Calculated properties

* RhSbO4 in P21/c, Ti substituting for Sb, 25% Ti: LAK (remark: doubtful) total spin magnetic moment of the cell 0.003 Bohr magnetons, largest local magnetic moment (spin contribution) 0.004 Bohr magnetons